Calculated properties

* free-standing (101) slab of polar orthorhombic (Pca21) Hf$_{0.5}$Zr$_{0.5}$O$_{2}$ with 4 cation layers, polar axis c, Hf and Zr in alternate planes, 1×2 cell, with 1 × (O²⁻ added on the positive face and O²⁻ taken off on the negative face) per 74 Å² cell: r²SCAN+rVV10 (remark: not checked against measurements; it may have no barrier to the lower form; only metastable) surface excess stress parallel to the cell edge of length 5.04 Å (positive values indicate tension) -1.62 N/m, in-plane surface stress normal to the 5.04 Å lattice vector (positive = tensile) 3.88 N/m, absolute value of the shear surface stress τ$_{xy}$ with x parallel to the 5.04 Å lattice vector 0.18 N/m
* unsupported 7-cation-layer HfO$_{2}$ (001) slab cleaved from the tetragonal P42/nmc phase, indexed on a 3.6 × 3.6 × 5.2 Å cell, bare: r²SCAN+rVV10 (remark: not checked against measurements) surface excess stress parallel to the cell edge of length 5.04 Å (positive values indicate tension) 2.14 N/m, in-plane surface stress normal to the 5.04 Å lattice vector (positive = tensile) 2.14 N/m, absolute value of the shear surface stress τ$_{xy}$ with x parallel to the 5.04 Å lattice vector 0.03 N/m